hydroxylated (101) face of α-cristobalite SiO2 with 4.9 OH nm⁻² present as single silanols, band of the Sn-O stretch of OH bonded to Sn (the lower in wavenumber of 2 such; one mode per cell) at the reacting site before the step Sn-O-H* + HfCl4 → Sn-O-HfCl3* + HCl (earlier: SnCl4 binds at O-H and loses Cl as HCl, then H2O replaces the grafted group's Cl with OH, releasing HCl (three times)), cell covering 1.6 square nanometres by DFT (PBEsol) (remark: not checked against measurements) => IIR per cell (E ⊥ surface) 5.5 km/mol